compound, space group, system, method, result
cubic GaIr2Ti, Fm-3m, -, GGA-PBEsol, atomic volume 14.2 Å³ per atom
fluorite-type barium chloride, -, -, TASK, calculated bandgap energy 7.87 eV
TaPt, P4/mmm, -, TM, atomic volume 16.0 Å³ per atom
tetragonal ordered Ag2Te0.5Se0.5, P4mm, -, MACE-MPA-0+D3(BJ) (machine-learned potential), atomic volume 24.7 Å³ per atom
tetragonal CdCl2F2Rb2, I4/mmm, at 3 GPa, vdW-DF3-opt2, softest optical mode frequency at q = 0 (negative if unstable) 58.24 cm-1
monoclinic AuMgRbSe2, P2/c, -, SevenNet-l3i5 (machine-learned potential), formation energy -0.96 eV per atom
tetragonal InLa2OSc, P4/mmm, -, GGA-PBEsol, average DOS within approximately ±0.2 eV of the Fermi level 0.873 states/eV per atom; Hill shear modulus 37.02 GPa; Hill-averaged Young's modulus 95.87 GPa; elastic constant C11 145.6 GPa; elastic constant C12 18.40 GPa; elastic constant C13 61.18 GPa
rhombohedral CoO2Pt, R-3m, at 15 GPa, LDA, average DOS within approximately ±0.2 eV of the Fermi level 0.127 states/eV per atom